hybrid DFT (HSE06) run on nitrogen-on-oxygen substitutional defect in InGaZnO₄ (amorphous, low density, 5.24 g/cm³), mean over 3 sites with 1 In + 1 Ga + 1 Zn around the replaced O (remark: a learned potential made the glass; not checked against measurements, and a related check on crystals missed; the RPA puts such levels lower in energy) finished: (+/−) defect level below the bottom of the conduction band = 1.37 eV
transition-state theory on HSE06-D3(BJ)//r²SCAN+rVV10 run on amorphous SiO2 with 4.1 OH per nm², reaction O-H* + Ru(dmpd)2 → O-Ru(dmpd)* + Hdmpd (Ru(dmpd)2 = bis(2,4-dimethylpentadienyl)ruthenium) at a full inhibitor layer of (dimethylamino)trimethylsilane (bound by SiMe3(NMe2) + H* → SiC3H9* + C2H7N; 2.8 per nm²), less one molecule per cell,, 1.45 nm² cell, gas at 10 Pa (remark: not checked against measurements; one patch of a glass that a learned potential made; the slab has a lower form; with estimated vibrations) finished: activation energy of the reaction from the adsorbed state, from the local Arrhenius slope at 250 °C = 1.57 eV, log10 of the rate constant from the adsorbed state in s⁻¹ at 250 °C = -1.2, base-10 logarithm of the reverse rate coefficient in s⁻¹ at 250 °C = 9.6, log10 of the fraction of impinging molecules that react at 250 °C = -13.4
HSE06-D3//r²SCAN+rVV10 run on SiH(NMe2)3 adsorbed on bare monoclinic HfO2(-111), molecular adsorption, coverage 0.76 nm⁻² (remark: not checked against measurements) finished: ΔE_ads (negative means binding) = -2.24 eV
DFT (r2SCAN) run on polar orthorhombic (Pca21) HfO2 with Lu on 3.12% of the cation sites and Ta on 3.12% of the cation sites, stress-free, one quasi-random Hf30LuTaO64 cell, uniform polarization reversal with the polar and spacer layers swapping roles (remark: the same calculation in r2SCAN+rVV10 missed its lab check; another path to the same state is lower; real films switch at far lower fields) finished: intrinsic Ec from the steepest slope of the path (forward) = 18.6 MV/cm, homogeneous-switching coercive field from the path's steepest slope, backward = 17.6 MV/cm
PBEsol ΔSCF on r²SCAN+rVV10 geometries run on Si(100)(2×1) with 0.5 ML OH and 0.5 ML H paired on each dimer, with OH confined to one side of the row, C atom (in CO; bonded to O, and to 2 Si of the surface) of reacted CO (inserted into a surface Si-Si bond), at a coverage of 0.85/nm² (remark: other products may be lower; less sure, as electrons probably drifted into a level that the hole pulls down) finished: C 1s core ionization energy (relative to the vacuum level of the surface with no adsorbate, calibrated using one experimental peak) = 289.83 eV
vdW-DF2 run on N₂H₄ on Mo(110) precovered with 0.5 ML O in threefold hollow sites, (2×1) cell, molecular adsorption, coverage 0.89 nm⁻² finished: length of the shortest adsorbate-to-surface N-Mo bond = 2.40 Å
PBEsol ΔSCF on r²SCAN geometries run on β-Si₃N₄, Ge_N, charge +3, on the N site with 3 Si at 1.73 to 1.74 Å, atom: Si with 3 N at 1.71 to 1.75 Å, 1.7 Å from the defect (remark: such values missed their lab check; the frozen core may make Si's shifts 10 to 20% too large) finished: binding-energy shift of the Si 2p photoemission peak from its position in the defect-free material = 0.92 eV
rev-vdW-DF2 run on adsorbed BH₃ on Ir(111) (remark: this method missed its lab check) finished: binding energy to the surface (negative if bound) = -2.78 eV
DFT (r2SCAN) run on amorphous Ga-Zn oxide (Ga:Zn = 1:5), O atom (neighbours Zn at 1.91 Å (which has 4 O), Zn at 1.95 Å (4 O), Zn at 2.00 Å (4 O), Ga at 2.08 Å (5 O)), defect-free, quenched sample 1 (remark: not checked against measurements; a learned potential made the glass) finished: initial-state O 1s binding energy relative to the average for oxygen in the defect-free film = -0.22 eV
transition-state theory on rev-vdW-DF2//r²SCAN+rVV10 run on clean TiN (100) facet, reaction Ru(EtCp)2 → C14H17Ru* + H* (by C-H scission, on the surface's metal atoms; Ru(EtCp)2 = bis(ethylcyclopentadienyl)ruthenium) at a full inhibitor layer of trimethoxy(propyl)silane (bound by Si(nPr)(OMe)3 → SiC5H13O2* + CH3O*; 1.7 per nm²), less one molecule per cell,, at a gas pressure of 10 Pa, in a 1.78 nm² simulation cell (remark: not checked against measurements; a higher saddle may lie on the way; assumes that the H is carried off; from a constrained structure, not a true saddle; its electronic state is in doubt; other bonds change too; with estimated vibrations) finished: log10 of the site-normalized net reaction rate in s⁻¹ at 150 °C, with competing channels neglected = -4.4, log10 of the site-normalized net reaction rate in s⁻¹ at 250 °C, with competing channels neglected = -3.7, log10 of the site-normalized net reaction rate in s⁻¹ at 350 °C, with competing channels neglected = -3.2
r²SCAN+rVV10//rev-vdW-DF2 run on the reaction SiI3OCH(CH2N(CH3)2)(CH3)* → dmap* + SiI3* on Ni/Si-terminated NiSi(111), dmap: 1-dimethylamino-2-propoxide (remark: not checked against measurements) finished: reaction energy E_rxn, non-interacting separate adsorbates = -1.24 eV
optB86b-vdW on r²SCAN geometries run on N1 Ta2 in P3̄1m, Mnᵢ (remark: not checked against measurements; it pushes an atom of N off its site) finished: Mn defect formation energy (reference: elemental bulk Mn) = 4.95 eV